- Mg5ZnS2Se2Te2 (#1): AM05 (remark: doubtful: it includes the strain energy of another functional's geometry) E_mix (ref. Zn3SSeTe and Mg3SSeTe, both Cm) 15.59 meV atom⁻¹
- Mg3Zn3S2Se2Te2 (#1): LDA (remark: doubtful: it includes the strain energy of another functional's geometry) E_mix (ref. Zn3SSeTe and Mg3SSeTe, both Cm) 32.95 meV atom⁻¹